First-principles data

a-HfO2 surface, F surface density 6.7 nm⁻², ligand transfer F* + B(CH3)3 → CH3* + BF(CH3)2, which hands CH3 to a top Hf atom (originally bonded to 5 F and 1 O), in-plane supercell area: 1.19 nm2
functional: HSE06-D3(BJ)//r²SCAN+rVV10
remark: not checked against measurements; one patch of a glass that a learned potential made; the surface is metastable, as it has a lower form
initial-state adsorption energy E_ads (negative values indicate binding): -0.69 eV
energy of the separated products relative to the separated reactants: 0.65 eV
reaction energy to the adsorbed products, referenced to the separated reactants, excluding desorption: 0.20 eV
desorption energy of the gaseous reaction product: 0.45 eV

β-Si3N4(0001) bearing 6.0 OH groups and 6.0 NH groups per nm², reaction O-H* + ZnEt2 → O-ZnEt* + C2H6 (first ligand exchange), 1.50 nm² simulation cell
functional: ωB97M-V//r²SCAN+rVV10
remark: not checked against measurements
binding energy before reaction (negative if bound): -0.67 eV
reaction energy with both reactants and products at infinite separation: -1.30 eV
reaction energy from separated reactants to separated products, best site found: -1.36 eV
reaction energy to the adsorbed product state, referenced to the separated reactants, before desorption: -1.60 eV
energy cost of desorbing the gaseous product from the surface: 0.30 eV

α-cristobalite SiO2(101) surface with 4.9 single silanol groups/nm², reaction O-H* + Ti(NEtMe)4 → O-Ti(NEtMe)3* + HNEtMe (first ligand exchange), computational cell spanning 1.63 nm^2
functional: HSE06-D3(BJ)//r²SCAN+rVV10
remark: not checked against measurements
initial-state adsorption energy ΔE_ads (negative if energetically favourable): -1.21 eV
E_rxn (non-interacting reactants to non-interacting products): -1.52 eV
overall reaction energy at the most favourable site found (isolated reactants → isolated products): -1.93 eV
ΔE_rxn from separated reactants to products still adsorbed on the surface: -1.76 eV
ΔE for desorption of the volatile product: 0.24 eV

Ge(110), with one F on each top Ge atom, etch step (*Ge)GeF3 + H2O(g) → *GeH + GeF3(OH)(g) (H2O breaking the last Ge-Ge back bond; once the site has reacted with 2 F2), 1.36 nm² cell
functional: HSE06-D3(BJ)//r²SCAN+rVV10 with a ωB97M-V cluster correction
remark: not checked against measurements
binding energy of the reactant to the surface (negative if bound): -0.67 eV

(0001) facet of LaF3, ligand transfer F* + Zn(CH3)2 → CH3* + ZnF(CH3), which hands CH3 to a top La atom (originally bonded to 9 F), in-plane supercell area: 1.33 nm2
functional: RPBE//r²SCAN+rVV10
remark: not checked against measurements
initial-state adsorption energy E_ads (negative values indicate binding): 0.45 eV
reaction energy to the adsorbed products, referenced to the separated reactants, excluding desorption: 1.75 eV

F-terminated Si(110) (one F per surface Si atom), etch step F2(g) → F (on the site's neighbour Si) + F (on the site's own Si), with the surface's Si-Si parted (the first reaction of F2 near the Si-Si back bond of (*Si)(*SiF)2SiF), lateral cell size: 1.25 nm²
functional: r²SCAN+rVV10
remark: not checked against measurements
binding energy of the reactant to the surface (negative if bound): -0.16 eV
reaction energy from separated reactants to product: -7.06 eV

clean (10-10)-oriented AlN surface, reaction AlCl3(g) → AlCl2* + Cl* (dissociative adsorption; AlCl2 goes to the N atom and Cl to the Al atom) at two top atoms that face each other across a trough (bare Al and bare N), computational cell spanning 1.23 nm^2
functional: rev-vdW-DF2//r²SCAN+rVV10
remark: not checked against measurements
initial-state adsorption energy ΔE_ads (negative if energetically favourable): -4.09 eV
reaction energy relative to the separated reactants: -3.92 eV

clean (110) facet of GaSb, etch step *SbH + HF(g) → F (on 1 Ga) + *SbH-H (HF splitting its H-F bond; once the site has reacted with 1 HF), lateral cell size: 1.58 nm²
functional: RPBE//r²SCAN+rVV10
remark: not checked against measurements
binding energy of the reactant to the surface (negative if bound): -0.26 eV
reaction energy from separated reactants to product: 0.18 eV
energy change for the same dissociation from isolated reactants to the lowest-energy product found, in any bonding arrangement: -0.12 eV

hydroxylated α-Al2O3(0001), with 15.3 bridging OH per nm², reaction O-H* + Nb(OEt)5 → O-Nb(OEt)4* + EtOH (first ligand exchange), 1.37 nm² cell
functional: RPBE//r²SCAN+rVV10
remark: not checked against measurements
initial-state adsorption energy ΔE_ads (negative if energetically favourable): 0.74 eV
E_rxn (non-interacting reactants to non-interacting products): 0.78 eV
overall reaction energy at the most favourable site found (isolated reactants → isolated products): 0.82 eV
ΔE_rxn from separated reactants to products still adsorbed on the surface: 0.56 eV
ΔE for desorption of the volatile product: 0.22 eV

H-covered GaN(000-1), reaction GaCl(g) + H* → GaHCl* (insertion in a surface bond) at a surface N atom, H on three top atoms in four, 1.05 nm² cell
functional: rev-vdW-DF2//r²SCAN+rVV10
remark: not checked against measurements
binding energy before reaction (negative if bound): -1.31 eV
reaction energy relative to the separated reactants: -0.57 eV